Calculated properties

transition-state theory on HSE06-D3(BJ)//r2SCAN+rVV10 with a ωB97M-V cluster correction predicts that the etch step (*Si)2Ge(OH)2 + H2O(g) → (*Si)Ge(OH)3 + *SiH (H2O breaking the Ge-Si back bond; once the site has reacted with 1 H2O) on Si0.5Ge0.5(100)(2×1) with two H per dimer (one on each atom) (Ge site, starting coordination 2 O (1.79, 1.80 Å) + 2 Si (2.40, 2.41 Å), rupture of the 2.41 Å bond, lateral cell area 1.22 nm²) (remark: r2SCAN+rVV10 missed its lab check on barriers; one random arrangement of the alloy) has a log10 of the rate of crossing the barrier in s⁻¹ (from the gas at 1 Torr, per free site, 25 °C) of -20.6, a log10 of the rate of crossing the barrier in s⁻¹ (from the gas at 1 Torr, per free site, 250 °C) of -11.1, a log10 of the rate of crossing the barrier in s⁻¹ (from the gas at 1 Torr, per free site, 600 °C) of -5.9, a log10 of the rate constant of crossing the barrier in s⁻¹ (from the adsorbed state, 25 °C) of -16.7, a log10 of the rate constant of crossing the barrier in s⁻¹ (from the adsorbed state, 250 °C) of -4.3 and a log10 of the rate constant of crossing the barrier in s⁻¹ (from the adsorbed state, 600 °C) of 2.2. transition-state theory on rev-vdW-DF2//r2SCAN+rVV10 predicts that the etch step (*O)3Si(CF3) + HF(g) → (*O)3SiF + CHF3(g) (HF replacing CF3) on hydroxylated α-cristobalite SiO2(101) (4.9 OH/nm², single silanols) (1.63 nm² surface cell) (remark: r2SCAN+rVV10 missed its lab check on barriers) has a log10 of the rate of crossing the barrier in s⁻¹ (from the gas at 1 Torr, per free site, 25 °C) of -26.1, a log10 of the rate of crossing the barrier in s⁻¹ (from the gas at 1 Torr, per free site, 250 °C) of -13.7, a log10 of the rate of crossing the barrier in s⁻¹ (from the gas at 1 Torr, per free site, 600 °C) of -7.0, a log10 of the rate constant of crossing the barrier in s⁻¹ (from the adsorbed state, 25 °C) of -25.2, a log10 of the rate constant of crossing the barrier in s⁻¹ (from the adsorbed state, 250 °C) of -8.7 and a log10 of the rate constant of crossing the barrier in s⁻¹ (from the adsorbed state, 600 °C) of 0.1. transition-state theory on HSE06-D3(BJ)//r2SCAN+rVV10 gives the reaction O-H* + SiCl4 → O-SiCl3* + HCl (first ligand exchange) on Si(100)-(2×1) with one Si–OH and one Si–H on every dimer (same-side OH ordering along the row) (1.18 nm² supercell) (remark: r2SCAN+rVV10 missed its lab check on barriers) a log10 of the rate of crossing the barrier in s⁻¹ (from the gas at 1 Torr, per free site, 100 °C) of -1.8, a log10 of the rate of crossing the barrier in s⁻¹ (from the gas at 1 Torr, per free site, 200 °C) of -1.3, a log10 of the rate of crossing the barrier in s⁻¹ (from the gas at 1 Torr, per free site, 300 °C) of -1.0, a log10 of the rate of crossing the barrier in s⁻¹ (from the gas at 1 Torr, per free site, 400 °C) of -0.7, a log10 of the rate constant of crossing the barrier in s⁻¹ (from the adsorbed state, 100 °C) of 4.5 and a log10 of the rate constant of crossing the barrier in s⁻¹ (from the adsorbed state, 200 °C) of 6.0.